formula & space group & system & functional & remark & result & experiment \\
\hline
rhombohedral BaGe7P12 & R-3, rhombohedral & - & MACE-MPA-0 (machine-learned potential) & - & elastic constant C44 21.13 GPa; Poisson's ratio (Hill average) 0.280; longitudinal speed of sound in a polycrystal 4.581 km/s; transverse speed of sound in a polycrystal 2.532 km/s; elastic Debye temperature 301.2 K & - \\
MgHgPb2As4 & I-4 & - & GAM & - & elastic constant C44 23.47 GPa; Poisson's ratio (Hill average) 0.277; longitudinal speed of sound in a polycrystal 3.070 km/s; transverse speed of sound in a polycrystal 1.706 km/s; elastic Debye temperature 177.3 K & - \\
tetragonal Ni5GaAs & P4/mmm, tetragonal & - & SevenNet-0 (machine-learned potential) & - & elastic constant C44 73.96 GPa; Poisson's ratio (Hill average) 0.380; longitudinal speed of sound in a polycrystal 5.487 km/s; transverse speed of sound in a polycrystal 2.411 km/s; elastic Debye temperature 351.2 K & - \\
CaPbMo2O8 & I-4 & - & SevenNet-l3i5 (machine-learned potential) & - & elastic constant C44 22.42 GPa; Poisson's ratio (Hill average) 0.329; longitudinal speed of sound in a polycrystal 4.267 km/s; transverse speed of sound in a polycrystal 2.152 km/s; elastic Debye temperature 293.8 K & - \\
SrCuF4 & I41/a & - & SevenNet-l3i5 (machine-learned potential) & - & elastic constant C44 19.67 GPa; Poisson's ratio (Hill average) 0.342; longitudinal speed of sound in a polycrystal 4.543 km/s; transverse speed of sound in a polycrystal 2.224 km/s; elastic Debye temperature 301.5 K & - \\
hexagonal KYO2 & P63/mmc, hexagonal & at 10 GPa & PET-MAD-S 1.6 (machine-learned potential) & - & elastic constant C44 50.85 GPa; Poisson's ratio (Hill average) 0.271; longitudinal speed of sound in a polycrystal 6.712 km/s; transverse speed of sound in a polycrystal 3.759 km/s; elastic Debye temperature 510.2 K & - \\
rhombohedral SnSe2 & R-3m, rhombohedral & - & r²SCAN+D3(BJ) & - & elastic constant C44 7.12 GPa; Poisson's ratio (Hill average) 0.251 & - \\
tetragonal Y5SbBi4 & I4/m, tetragonal & - & MACE-MPA-0 (machine-learned potential) & - & elastic constant C44 21.33 GPa; Poisson's ratio (Hill average) 0.254; longitudinal speed of sound in a polycrystal 3.574 km/s; transverse speed of sound in a polycrystal 2.053 km/s; elastic Debye temperature 214.8 K & - \\
tetragonal MgSc2Fe & P4/mmm, tetragonal & - & DFT-LDA & doubtful: differences from other cells or methods may come from unequal k-meshes, smearings or other settings & elastic constant C44 45.26 GPa & - \\
6H-SiC & P63mc & - & GFN1-xTB (tight binding) & - & elastic constant C44 116.3 GPa; Poisson's ratio (Hill average) 0.228; Vickers hardness (empirical estimate) 20.49 GPa; longitudinal speed of sound in a polycrystal 11.43 km/s; transverse speed of sound in a polycrystal 6.782 km/s; elastic Debye temperature 996.9 K & C44 = 168 GPa (6H, 70 to 300 K), Poisson's ratio = 0.16 (α (mainly 6H), ceramic, pressureless sintered with B, residual graphite, density 3.163 g/cm3, ultrasonic wave speeds), Knoop hardness = 2480 kgf/mm² (6H), longitudinal speed of sound = 13260 m/s (6H, 300 K), Debye temperature = 1200 K (6H, 300 K); SiC (phase not stated): transverse speed of sound = 7.57 km/s (typical polycrystalline ceramic, density 3.16 g/cm3) \\
tetragonal Hf2VPt & P4/mmm, tetragonal & - & GGA-PBEsol & doubtful: differences from other cells or methods may come from unequal k-meshes, smearings or other settings & elastic constant C44 77.09 GPa & - \\
Pb4GeSe3Te2 & R-3m & - & PET-OMat-S (machine-learned potential) & - & elastic constant C44 36.04 GPa; Poisson's ratio (Hill average) 0.280; longitudinal speed of sound in a polycrystal 3.091 km/s; transverse speed of sound in a polycrystal 1.710 km/s; elastic Debye temperature 181.5 K & - \\
Y2ZnSb4 & P-4m2 & - & PET-MAD-S 1.6 (machine-learned potential) & - & elastic constant C44 32.95 GPa; Poisson's ratio (Hill average) 0.276; longitudinal speed of sound in a polycrystal 3.916 km/s; transverse speed of sound in a polycrystal 2.180 km/s; elastic Debye temperature 242.8 K & - \\
rhombohedral Ag2In2SnSb & R3m, rhombohedral & - & MACE-MPA-0 (machine-learned potential) & - & elastic constant C44 12.74 GPa; Poisson's ratio (Hill average) 0.410; longitudinal speed of sound in a polycrystal 2.850 km/s; transverse speed of sound in a polycrystal 1.112 km/s; elastic Debye temperature 126.3 K & - \\
rhombohedral Hf3MoSe6 & R-3, rhombohedral & - & SevenNet-l3i5 (machine-learned potential) & - & elastic constant C44 55.53 GPa; Poisson's ratio (Hill average) 0.272; longitudinal speed of sound in a polycrystal 3.826 km/s; transverse speed of sound in a polycrystal 2.143 km/s; elastic Debye temperature 252.8 K & - \\
tetragonal Sc2PtGa & P4/mmm, tetragonal & - & r2SCAN meta-GGA & doubtful: differences from other cells or methods may come from unequal k-meshes, smearings or other settings & elastic constant C44 64.44 GPa & - \\
rock-salt YSe & Fm-3m & - & r2SCAN meta-GGA & - & elastic constant C44 16.50 GPa; Poisson's ratio (Hill average) 0.318; longitudinal speed of sound in a polycrystal 4.752 km/s; transverse speed of sound in a polycrystal 2.456 km/s; elastic Debye temperature 284.3 K & - \\
hexagonal Lu3CuSnSe7 & P63, hexagonal & - & MACE-MPA-0 (machine-learned potential) & doubtful & elastic constant C44 17.93 GPa; Poisson's ratio (Hill average) 0.366; longitudinal speed of sound in a polycrystal 3.151 km/s; transverse speed of sound in a polycrystal 1.449 km/s; elastic Debye temperature 169.1 K & - \\
Fe5Te4 & I4/m & - & MACE-MPA-0 (machine-learned potential) & - & elastic constant C44 28.79 GPa; Poisson's ratio (Hill average) 0.290; longitudinal speed of sound in a polycrystal 3.474 km/s; transverse speed of sound in a polycrystal 1.890 km/s; elastic Debye temperature 231.0 K & - \\
CrNi2Rh & P4/mmm & - & PET-OMat-S (machine-learned potential) & - & elastic constant C44 150.5 GPa; Poisson's ratio (Hill average) 0.268; longitudinal speed of sound in a polycrystal 5.951 km/s; transverse speed of sound in a polycrystal 3.351 km/s; elastic Debye temperature 485.1 K & - \\
tetragonal TiAg & P4/mmm, tetragonal & - & EAM (force field) & - & elastic constant C44 44.91 GPa; Poisson's ratio (Hill average) 0.381; longitudinal speed of sound in a polycrystal 4.575 km/s; transverse speed of sound in a polycrystal 2.009 km/s; elastic Debye temperature 259.1 K & - \\
tetragonal Cu5Zn2Al & I4/mmm, tetragonal & - & MACE-MPA-0 (machine-learned potential) & - & elastic constant C44 78.91 GPa; Poisson's ratio (Hill average) 0.348; longitudinal speed of sound in a polycrystal 4.692 km/s; transverse speed of sound in a polycrystal 2.264 km/s; elastic Debye temperature 324.4 K & - \\
trigonal TaNb2MoCo8 & P3m1, trigonal & - & MACE-MPA-0 (machine-learned potential) & - & elastic constant C44 66.67 GPa; Poisson's ratio (Hill average) 0.343; longitudinal speed of sound in a polycrystal 5.576 km/s; transverse speed of sound in a polycrystal 2.724 km/s; elastic Debye temperature 390.9 K & - \\
tetragonal CoCu3 & P4/nmm, tetragonal & - & SevenNet-0 (machine-learned potential) & - & elastic constant C44 50.39 GPa; Poisson's ratio (Hill average) 0.388; longitudinal speed of sound in a polycrystal 4.758 km/s; transverse speed of sound in a polycrystal 2.039 km/s; elastic Debye temperature 302.9 K & - \\
tetragonal Ge2SeTe & P4/mmm, tetragonal & - & PET-OMat-S (machine-learned potential) & - & elastic constant C44 17.50 GPa; Poisson's ratio (Hill average) 0.252; longitudinal speed of sound in a polycrystal 4.018 km/s; transverse speed of sound in a polycrystal 2.312 km/s; elastic Debye temperature 261.3 K & - \\
rhombohedral ScInGaCoO6 & R3, rhombohedral & - & PET-OMat-S (machine-learned potential) & - & elastic constant C44 88.09 GPa; Poisson's ratio (Hill average) 0.295; longitudinal speed of sound in a polycrystal 6.997 km/s; transverse speed of sound in a polycrystal 3.771 km/s; elastic Debye temperature 565.1 K & - \\
MgNi5Sn & P4/mmm & on the lattice of MgPd5Sn & PET-OMat-S (machine-learned potential) & - & elastic constant C44 26.81 GPa; Poisson's ratio (Hill average) 0.248; longitudinal speed of sound in a polycrystal 2.890 km/s; transverse speed of sound in a polycrystal 1.673 km/s; elastic Debye temperature 213.4 K & - \\
tetragonal TaNi4 & I4/m, tetragonal & - & MACE-MPA-0 (machine-learned potential) & - & elastic constant C44 117.5 GPa; Poisson's ratio (Hill average) 0.326; longitudinal speed of sound in a polycrystal 5.161 km/s; transverse speed of sound in a polycrystal 2.624 km/s; elastic Debye temperature 381.0 K & - \\
tetragonal ZnTiGa2 & P4/mmm, tetragonal & - & PET-MAD-S 1.6 (machine-learned potential) & - & elastic constant C44 47.84 GPa; Poisson's ratio (Hill average) 0.266; longitudinal speed of sound in a polycrystal 4.694 km/s; transverse speed of sound in a polycrystal 2.651 km/s; elastic Debye temperature 356.4 K & - \\
rhombohedral Cd5Hg2S6Se & R3m, rhombohedral & - & PET-OMat-S+D3(BJ) (machine-learned potential) & - & elastic constant C44 14.09 GPa; Poisson's ratio (Hill average) 0.370; longitudinal speed of sound in a polycrystal 3.717 km/s; transverse speed of sound in a polycrystal 1.690 km/s; elastic Debye temperature 191.8 K & - \\
tetragonal CrFe2Rh & I-4m2, tetragonal & - & MACE-MPA-0 (machine-learned potential) & - & elastic constant C44 116.2 GPa; Poisson's ratio (Hill average) 0.269; longitudinal speed of sound in a polycrystal 5.399 km/s; transverse speed of sound in a polycrystal 3.035 km/s; elastic Debye temperature 435.6 K & - \\
trigonal Fe7RhNi2 & P3m1, trigonal & - & PET-OMat-S (machine-learned potential) & - & elastic constant C44 88.44 GPa; Poisson's ratio (Hill average) 0.156; longitudinal speed of sound in a polycrystal 5.322 km/s; transverse speed of sound in a polycrystal 3.398 km/s; elastic Debye temperature 499.2 K & - \\